First-principles data

- C₁₃H₈Br₂ClNO [P1̄]: r²SCAN+rVV10 energy separation ΔE to the next valence band 0.01 eV
- SrBr2·6H2O [P321]: r²SCAN+rVV10 energy separation ΔE to the next valence band 0.00 eV
- NaInTe2 [I4/mcm]: r²SCAN+rVV10 energy separation ΔE to the next valence band 0.20 eV
- SrHoAgTe₃ [P2₁/m]: r²SCAN+rVV10 energy separation ΔE to the next valence band 0.11 eV
- AsSe6IF6 [P2/c]: r²SCAN+rVV10 energy separation ΔE to the next valence band 0.00 eV
- SrBiO₃ [P2₁/c]: DFT (r2SCAN) energy separation ΔE to the next valence band 0.00 eV
- K₂TeSe₂ [Cmc2₁]: r²SCAN+rVV10 energy separation ΔE to the next valence band 0.41 eV
- CsKZrSe3 [C2/c]: r²SCAN+rVV10 energy separation ΔE to the next valence band 0.08 eV
- LiErSe₂ [R3̄m]: DFT (r2SCAN) energy separation ΔE to the next valence band 0.00 eV
- SrCa2Se3 [Immm]: r²SCAN+rVV10 energy separation ΔE to the next valence band 0.00 eV
- AgAl11O17 [Ama2]: DFT (r2SCAN) energy separation ΔE to the next valence band 0.00 eV
- CdAl₂SiO₆ [C2/c]: DFT (r2SCAN) energy separation ΔE to the next valence band 0.00 eV
- La₂ScInO₆ [P2₁/c]: DFT (r2SCAN) energy separation ΔE to the next valence band 0.06 eV
- Y₁₂Ge₅S₂₈ [P1]: DFT (r2SCAN) energy separation ΔE to the next valence band 0.01 eV
- Y₃ScO₆ [Ia3̄]: DFT (r2SCAN) energy separation ΔE to the next valence band 0.00 eV
- Rb2HoBiSe4 [P2/m]: r²SCAN+rVV10 energy separation ΔE to the next valence band 0.28 eV
- Ba3Sr3Bi2N2 [P63/mmc]: r²SCAN+rVV10 energy separation ΔE to the next valence band 0.10 eV
- C₁₄H₁₄CuIN₂O₂ [Pc]: r²SCAN+rVV10 energy separation ΔE to the next valence band 0.00 eV
- magnesium cyanamide [I4̄2d]: DFT (r2SCAN) energy separation ΔE to the next valence band 0.00 eV
- Sr₄As₂Te [Fd3̄m]: r²SCAN+rVV10 energy separation ΔE to the next valence band 0.00 eV
- Rb(H2SeO3)(HSeO3) [P212121]: DFT (r2SCAN) energy separation ΔE to the next valence band 0.00 eV
- C₁₀H₁₈N₈O₁₄U [P1̄]: r²SCAN+rVV10 energy separation ΔE to the next valence band 0.05 eV
- C₂₂H₂₄N₄O₄Zn [P1̄]: r²SCAN+rVV10 energy separation ΔE to the next valence band 0.12 eV
- TlBi(SeO4)2 [R-3]: DFT (r2SCAN) energy separation ΔE to the next valence band 0.71 eV
- Ra₂AcSbO₆ [R3̄]: DFT (r2SCAN) energy separation ΔE to the next valence band 0.00 eV
- Cs₆H₂Br₃F [C2/m]: r²SCAN+rVV10 energy separation ΔE to the next valence band 0.00 eV
- Cs₄Y₃ScSe₈ [R3̄m]: r²SCAN+rVV10 energy separation ΔE to the next valence band 0.00 eV
- Ba₃Ag₃InTe₆ [Cmc2₁]: r²SCAN+rVV10 energy separation ΔE to the next valence band 0.09 eV
- AuScS₂ [C2/m]: DFT (r2SCAN) energy separation ΔE to the next valence band 0.23 eV
- BiAsO₃ [P2₁/c]: DFT (r2SCAN) energy separation ΔE to the next valence band 0.19 eV
- CaPb₄Te₅ [I4/mmm]: r²SCAN+rVV10 energy separation ΔE to the next valence band 0.01 eV
- ferroelectric cesium dihydrogen phosphate: DFT (r2SCAN) energy separation ΔE to the next valence band 0.05 eV